According to DFT-LDA, trigonal GeSSe [P3m1] (uniaxial [11-20] strain of -2%) has an electronic density of states near the Fermi level (within about 0.2 eV) of 0.205 states/eV per atom, an E_strain of 2.790 meV per atom and a σ (uniaxial, tension positive) of -2.330 GPa. At the PW91 level, La2PtGeO6 [R-3] shows an electronic density of states near the Fermi level (within about 0.2 eV) of 0.447 states/eV per atom. According to PBEsol+SOC, fluorite-type lanthanum dihydride [Fm-3m] (relaxed from the fluorite structure) has an electronic density of states near the Fermi level (within about 0.2 eV) of 0.319 states/eV per atom and a mean Fermi velocity ⟨v_F⟩ of 5.067 10⁵ m/s. According to DFT-LDA, trigonal GaBNAs [P3m1] (at 0.5 GPa) has an electronic density of states near the Fermi level (within about 0.2 eV) of 0.201 states/eV per atom. At the DFT (r2SCAN) level, Cu4Ag2GaSn [Amm2] (+1% biaxial strain in the (010) plane) shows an electronic density of states near the Fermi level (within about 0.2 eV) of 0.257 states/eV per atom, an E_strain of 0.818 meV per atom and an average in-plane stress (σ_xx + σ_yy)/2 (tensile > 0) of 0.769 GPa. At the DFT (PBEsol) level, tetragonal thorium disilicide [I41/amd] shows an electronic density of states near the Fermi level (within about 0.2 eV) of 0.718 states/eV per atom, a modulus of rigidity (Hill average) of 53.43 GPa, an aggregate Young's modulus Y (VRH) of 139.0 GPa, an elastic tensor component C11 of 173.6 GPa, an elastic tensor component C12 of 88.32 GPa and an elastic tensor component C13 of 87.77 GPa. According to DFT (PBEsol), ZrN [P63/mmc] (-1.5% biaxial strain in the (0001) plane) has an electronic density of states near the Fermi level (within about 0.2 eV) of 0.277 states/eV per atom, an E_strain of 10.13 meV per atom and an average in-plane stress (σ_xx + σ_yy)/2 (tensile > 0) of -9.067 GPa. At the PW91 level, monoclinic Sn4Cu3Pt [P2/m] ((010) plane strained biaxially by +2%) shows an electronic density of states near the Fermi level (within about 0.2 eV) of 0.366 states/eV per atom.